DFT results

compound; space group; functional; result
intermetallic CoNiSn4; P4/mmm; r²SCAN; atomic volume 19.6 Å^3/atom
lithium barium aluminum germanide (Li2BaAl2Ge2); R-3m; r²SCAN; "energy width ΔE of the hyperbolic window 0.00 eV; mean interband ε″ (800–2500 nm) 9.2"